First-principles data

## clinoenstatite-type MgGeO3
TPSS results
electron effective mass: 0.34 mₑ

## antifluorite Li2Se
r²SCAN+D3(BJ) results
electron effective mass: 0.37 mₑ